First-principles data

Ir3YGe2 (P6/mmm, #191)
functional: r2SCAN meta-GGA
reflectivity at 450 nm: 41 %
reflectivity at 550 nm: 62 %
reflectivity at 633 nm: 67 %
reflectivity at 650 nm: 67 %

NbLiCs2Se4 (Fddd, #70)
functional: r²SCAN+rVV10 shifted to the HSE06 gap
RI (long-wavelength limit): 2.16
high-frequency dielectric constant: 4.65
refractive index at a wavelength of 589 nm: 2.32
long-wavelength Δn: 0.067
Δn at 589 nm: 0.113
direct absorption onset at α = 1 μm⁻¹: 2.94 eV